Formula	Space group	Theory	Result
tetragonal Y₂Ni₄IrAs₃	#115	HSE06 hybrid DFT	calculated bandgap 0.0 eV
K3Bi2PaO9	P-3m1	r2SCAN meta-GGA	mh* (ab plane) 2.6 m0; hole effective mass along c 5.6 m0
triclinic CuNiSe₂	#2	r2SCAN meta-GGA	resistivity–mean free path product along the worst axis 51.7 ×10⁻¹⁶ Ω m²
monoclinic Ag₂MgCoF₆	#14	r2SCAN+U shifted to the HSE06 gap	static refractive index n(0) 1.63; optical dielectric constant 2.64; index of refraction at 589 nm 1.64; Δn(λ → ∞) 0.002; Δn at 589 nm 0.002; Abbe number 48
tetragonal LaCo₂SbAs	#129	r2SCAN meta-GGA	N(EF) 0.41 per eV per atom
hexagonal Hf₃Zr₇Ga₃Sb₃	#189	r2SCAN meta-GGA	N(EF) 0.47 per eV per atom
tetragonal La₂Rh₄SnGe₃	#115	r2SCAN meta-GGA	average partial charge on lanthanum by Bader partitioning 1.60 e; average partial charge on rhodium by Bader partitioning -0.85 e; average partial charge on tin by Bader partitioning 0.34 e; average partial charge on germanium by Bader partitioning -0.05 e
tetragonal CeRu₂Ge₂	#139	r2SCAN meta-GGA	Ge quadrupolar coupling constant CQ (absolute value) 35.3 MHz; highest pure quadrupole resonance frequency of germanium 5.88 MHz
cubic NiPdCuGa	#216	r2SCAN meta-GGA	CIELAB lightness 79; CIELAB a* -3; yellowness (b*) 4; chroma C* 5
SrLaCuSe3	Pnma	r2SCAN+rVV10 shifted to the HSE06 gap	refractive index along the a axis at 589 nm 2.85; refractive index at 589 nm for light polarized along b 2.83; refractive index for 589 nm light polarised parallel to the c-axis 2.82
orthorhombic LaPdAu₂	#59	r2SCAN meta-GGA	N(EF) 0.34 per eV per atom
trigonal Cs₃Na₂NpCl₉	#164	r2SCAN+U	dNN(Np–Cl) 2.61 Å; dNN(Na–Cl) 2.63 Å; dNN(Cs–Cl) 3.46 Å